Computed values

According to r2SCAN, the Sb_Cu defect in cuprite Cu₂O (remark: the spin is unsure) has a m_loc(Sb), q = 0, PAW-sphere projection of 0.34 μ_B and a m_loc(Sb), q = -1, PAW-sphere projection of 0.10 μ_B.